Computed values

r²SCAN run on tetragonal Hf5Ga2Bi intermetallic (I4/mcm) finished: energy of formation = -0.39 eV/atom
r²SCAN run on rhombohedral Ba3Pd7Cu2 intermetallic (R-3m) finished: plasma frequency = 1.77 eV, rms Fermi velocity = 3.66 ×10⁵ m/s, resistivity times mean free path = 62.0 ×10⁻¹⁶ Ω m², lowest plasma frequency = 1.53 eV, highest plasma frequency = 1.88 eV, resistivity times mean free path along best axis = 57.8 ×10⁻¹⁶ Ω m²
r2SCAN+rVV10 run on monoclinic francium uranium sulfide Fr2U3S8 (C2/m) finished: distance to the next valence band of its spin = 0.39 eV
r²SCAN run on monoclinic K3Sr2SbO6 (C2/m) finished: electron density of states mass = 0.44 m_e, effective density of conduction states at 300 K = 7.2e+18 per cm³, distance to the next conduction band = 2.75 eV, hole mass = 4.7 m_e, hole density of states mass = 16 m_e, effective density of valence states at 300 K = 1.6e+21 per cm³
r2SCAN+U shifted to the HSE06 gap run on rhombohedral CaNi3(CO3)4 (R32) finished: refractive index at 589 nm (across c) = 1.85, refractive index at 589 nm (along c) = 1.64
r²SCAN run on monoclinic BaBiO(AsO4) (C2/m) finished: mean Bader basin volume (Ba) = 23.0 Å³, mean Bader basin volume (Bi) = 20.2 Å³, mean Bader basin volume (As) = 7.8 Å³, mean Bader basin volume (O) = 15.2 Å³
r²SCAN run on trigonal Sc3RhCu2 intermetallic (P-3m1) finished: unscreened plasma energy of free electrons = 4.64 eV, least unscreened plasma energy over polarisations = 4.43 eV, lowest plasmon = 12.92 eV, plasmonic quality −ε1/ε2 at 633 nm = 0.36, sunlight absorbed by an opaque piece = 40 %, daylight through a 10 nm film = 48 %
r2SCAN+rVV10 run on monoclinic As5Te7I (Cm) finished: electron mass (along b) = 0.12 m_e, electron mass (at 8° from c) = 0.30 m_e, electron mass (at 8° from the normal to the bc plane) = 0.71 m_e
r²SCAN run on monoclinic LaPt2Zn3 intermetallic (C2/m) finished: mean Bader basin volume (La) = 21.8 Å³, mean Bader basin volume (Pt) = 25.1 Å³, mean Bader basin volume (Zn) = 13.7 Å³
r2SCAN shifted to the HSE06 gap run on hexagonal strontium gallium nitride Sr6GaN5 (P6_3/mcm) finished: theoretical onset above band gap = 0.62 eV, onset of direct absorption at 10 per μm = 2.52 eV, direct absorption at 589 nm = 4.7 per μm, efficiency of an ideal solar cell 0.5 μm thick by direct absorption = 16.1 %
r2SCAN+U shifted to the HSE06 gap run on orthorhombic manganese hafnium tungsten oxide Mn2HfWO8 (Cmmm) finished: refractive index at 589 nm (along a) = 2.36, refractive index at 589 nm (along b) = 2.16, refractive index at 589 nm (along c) = 2.50
r²SCAN run on tetragonal barium indium phosphide Ba4In2P (I4/mmm) finished: reflectance (450 nm) = 35 %, reflectance (550 nm) = 37 %, reflectance (633 nm) = 33 %, reflectance (650 nm) = 34 %